orthorhombic BaZrTe6 [Amm2], neutral interstitial Te, cell size N_atoms = 32 by r²SCAN -> mean density of states in a window of roughly ±0.4 eV centred on EF 0.339 states/eV per atom
monoclinic Ga4GeS8 [C2/m] by HSEsol -> theoretical lowest direct band-gap energy E_dir 1.594 eV
trigonal HfTi2NbN4 [P3m1], Bi at the Ti position (site 1 of 2), 1 out of 8 by PBE -> mean density of states in a window of roughly ±0.4 eV centred on EF 0.411 states/eV per atom
cubic LaIn3 [Pm-3m] by PBE+D3(BJ) -> mean density of states in a window of roughly ±0.2 eV centred on EF 0.565 states/eV per atom